Q: What does PBEsol on HSE06 geometries give for a Ga$_\text{Al}$-V$_\text{Al}$ pair in 2H-aluminum nitride (charge 0, spin 3/2, about Cs symmetry, nucleus: Al with 4 N at 1.86 to 1.89 Å, 1.86 Å from the atom with the most spin, mean of 2 alike, the higher in isotropic coupling's size of 2 such)?
A: The ²⁷Al C$_{Q}$ is -2.98 MHz and the net unpaired spin inside the atomic Voronoi polyhedron is 0.002 electrons.

Q: What does r²SCAN-D4//ωB97X-D3(BJ) give for SiHI$_{2}$OH + H$_{2}$O → SiI$_{2}$(OH)$_{2}$ + H$_{2}$ (gas-phase protonolysis)?
A: The enthalpy of reaction at 298 K is -103.5 kJ/mol.